Calculated properties

When MgGe(OH)6 in P-1 is calculated with HSE06+D3, the calculated least direct gap is 6.95 eV, the density is 3.27 g/cm³ and the energy above competing phases is -3 meV/atom.